DFT results

formula; space group; method; relative weight of the Rashba component in the HSE06 valence-band-edge spin texture [%]
HgAlSbTe; Pmn2₁; HSE06 with spin-orbit coupling; 56
BiSbAsTe₃SI; Pm; HSE06 with spin-orbit coupling; 99
TlBiO₂; R3m; HSE06 with spin-orbit coupling; 61
PbGeTeSe; R3m; HSE06 with spin-orbit coupling; 100